crystal  symmetry  functional  result
Ag24PtP7Te32  P1, triclinic  r2SCAN+rVV10  V/N 28.7 A^3/atom
(0001) Sr2PtGa surface  R3m, rhombohedral  r2SCAN+rVV10  surface energy 0.32 J m⁻²
La3AlSe6  Cmc21, orthorhombic  DFT (r2SCAN)  density 5.15 g cm⁻³; decomposition energy (negative if stable) 6 meV per atom; cohesive energy (E_coh) 5.09 eV/atom
Ti6AuSb  Pm-3, cubic  DFT (r2SCAN)  density 7.40 g cm⁻³; decomposition energy (negative if stable) 1 meV per atom; cohesive energy (E_coh) 4.67 eV/atom; D(EF) 0.71 per eV per atom